Calculated properties

At the r2SCAN+rVV10 level, hexagonal YZnSn (P6$_3$/mmc) shows a ΔE$_f$ of -0.71 eV/atom.
According to r2SCAN+rVV10, monoclinic LaGeS$_3$ (P2$_1$/c) has a ΔE$_f$ of -1.48 eV/atom.
According to r2SCAN+rVV10, cubic Sc$_2$SiSe$_4$ (Fd$\bar{3}$m) has a ΔE$_f$ of -1.30 eV/atom.
At the DFT-r2SCAN level, tetragonal NbGeSb (P4/nmm) shows a ΔE$_f$ of -0.37 eV/atom.